Computed values

| compound | space group | case | functional | remark | result |
|---|---|---|---|---|---|
| SiC | F-43m | vanadium hopping between interstitial positions, 3C, q=+2, unpaired electrons: 3 | DFT-HSE06 | If the spin changes on the way, to 1 unpaired electrons, the barrier in r2SCAN could be as low as 2.49 eV; If the spin changes on the way, to 1 unpaired electrons, the barrier in HSE06 could be as low as 2.58 eV | migration barrier for 3D diffusion 2.88 eV |
| GaV$_{3}$N | Cmcm | (010) slab, terminated by Ga over 2 V | DFT-r2SCAN | - | γ$_{surf}$ 2.33 J/m2 |
| ilmenite-type MgSiO$_{3}$ | - | O monovacancy | r2SCAN with HSE06 band edges | - | (2+/+) level relative to the valence band maximum 3.88 eV; (2+/+) level's depth below the conduction band minimum 4.25 eV; (+/0) level relative to the valence band maximum 4.21 eV; donor ionization energy (+/0) 3.92 eV; acceptor ionization energy (0/-) 7.57 eV; (0/-) level's depth below the conduction band minimum 0.57 eV |
| AgSbSO$_{2}$F$_{6}$ | P2$_{1}$/c | (10-1) slab, terminated by 4 F over F | DFT-r2SCAN | - | offset of the empty surface band minimum below the bulk CBM 0.26 eV; direction-averaged surface stress (tensile positive) 0.2 N/m |